Computed values

formula  system  theory  remark  energy (enthalpy) relative to AbbA BccB stacking [meV per unit cell]
a parallel bilayer of InSe midway between AbbA BccB and AbbA CaaC stacking  under a vertical pressure of 4 GPa, sites lettered from the bottom, anions in capitals  HSE06-D3(BJ) on r2SCAN+rVV10 geometries  not checked against measurements; sensitive to the layer spacing, which this method didn't relax  76.32